{"compound": "orthorhombic Sc4CSe3", "space_group": "Cmmm", "method": "HSE06 hybrid DFT", "cell volume per atom [Å³ per atom]": 18.3}
{"compound": "Zr5Te4", "space_group": "I4/m", "system": "(001) surface, 7.6 Å film", "method": "r²SCAN+SOC", "vacuum work function [eV]": 3.63}
{"compound": "Hf3Ta2S5Se5", "space_group": "P3m1", "system": "neutral Ta vacancy (site 1 of 2), 45-atom cell", "method": "OFR2", "density of states within about 0.4 eV of the Fermi energy [states/eV per atom]": 0.241}
{"compound": "trigonal Ga4Zn7Ag", "space_group": "P-3m1", "system": "neutral V_Ag, 48-atom cell", "method": "DFT (PBEsol)", "density of states within about 0.4 eV of the Fermi energy [states/eV per atom]": 0.317}
{"compound": "trigonal Ge2Bi2Se5", "space_group": "P-3m1", "method": "rSCAN", "CBM effective mass [m0]": 0.17}
{"compound": "BaScAuTe3", "space_group": "P21/m", "method": "N12-SX", "theoretical band gap [eV]": 0.65}
{"compound": "WAl5", "space_group": "P6322", "system": "Fe substituting for Al (site 2 of 3), 1 in 40", "method": "N12", "remark": "doubtful: it includes the strain energy of another functional's geometry", "substitutional energy [eV]": 0.67}
{"compound": "A15 IrTi3", "system": "W_Ti, 1 in 24", "method": "r2SCAN meta-GGA", "substitutional energy [eV]": 0.18}
{"compound": "trigonal ThFr2I6", "space_group": "P-3m1", "system": "(0001) facet, 13.7 Å film", "method": "PET-MAD-S 1.6+D3(BJ) (machine-learned potential)", "surface energy per unit area [J m⁻²]": 0.11}
{"compound": "tin dioxide (SnO2)", "system": "Sb_Sn in a sheet, 1 in 12", "method": "r2SCAN meta-GGA", "a [Å]": 3.210, "thickness d from the bottommost to the topmost atom [Å]": 1.988, "mean dopant–neighbour distance over the 6 closest atoms [Å]": 2.074, "relative change in area per atom [%]": 0.871}
{"compound": "tetragonal Ag5Pt3", "space_group": "P4/mmm", "system": "(110) facet, 4.0 Å film", "method": "HSE06 hybrid DFT", "theoretical band gap [eV]": 0.00}
{"compound": "orthorhombic Al2SnO4", "space_group": "Ama2", "system": "neutral Cu_i, 42-atom cell", "method": "DFT-LDA", "total spin magnetic moment of the cell [Bohr magnetons]": 0.996, "highest spin magnetic moment among all atomic sites [Bohr magnetons]": 0.342}
{"compound": "zircon-type gadolinium vanadate", "system": "(100) facet, 10.8 Å film", "method": "HSE12s", "theoretical band gap [eV]": 4.49}
{"compound": "monoclinic Mo2Se3Te", "space_group": "C2/m", "system": "free-standing 2D crystal, 1 layer", "method": "rVV10", "cleavage energy Ecl [J m⁻²]": 0.46}
{"compound": "trigonal GaCu4Pt", "space_group": "P-3m1", "method": "DFT (PBEsol)", "cell volume per atom [Å³ per atom]": 12.5}
{"compound": "trigonal CoScCs2Br6", "space_group": "P-3m1", "system": "neutral Cs_i, 30-atom cell, from the pure elements", "method": "DFT (PBEsol)", "energy of formation [eV]": 1.07}
{"compound": "monoclinic GeSiO4", "space_group": "Pc", "system": "(010) facet, 21.2 Å film", "method": "r2SCAN meta-GGA", "mean nearest-neighbour distance [Å]": 1.646, "slab thickness between the outermost nuclei [Å]": 20.67, "shortest interatomic distance [Å]": 1.609}
{"compound": "Ca2RhF8", "space_group": "C2/m", "system": "(001) surface, 12.7 Å film", "method": "r²SCAN+D3(BJ)", "net magnetization [μB/atom]": 0.09}
{"compound": "InSiTe3", "space_group": "C2/m", "system": "sheet, 2 layers", "method": "rVV10", "cleavage energy Ecl [J m⁻²]": 0.35}
{"compound": "trigonal CdPdGd", "space_group": "P31m", "system": "Ag_Pd (next to 6 Cd and 3 Gd), 1 in 9", "method": "DFT (PBEsol)", "substitutional energy [eV]": 0.89}
{"compound": "triclinic Al7Ag4", "space_group": "P1", "system": "neutral N_i, 33-atom cell, Al-rich", "method": "r²SCAN+rVV10", "remark": "doubtful: it includes the strain energy of another functional's geometry", "energy of formation [eV]": -0.83}
{"compound": "triclinic Sn3Ga3Nb10", "space_group": "P1", "system": "neutral V_Ga (next to 2 Ga and 8 Nb), 32-atom cell", "method": "r2SCAN meta-GGA", "density of states within about 0.4 eV of the Fermi energy [states/eV per atom]": 0.630}
{"compound": "tetragonal AgKC2", "space_group": "P4/mmm", "system": "(110) facet, 14.9 Å film", "method": "HSE06 hybrid DFT", "mean nearest-neighbour distance [Å]": 1.899, "slab thickness between the outermost nuclei [Å]": 12.24, "shortest interatomic distance [Å]": 1.236}
{"compound": "LiScTi2O6", "space_group": "R3", "system": "neutral Li-on-Sc antisite, 40-atom cell, from the pure elements", "method": "DFT (PBEsol)", "energy of formation [eV]": 8.16}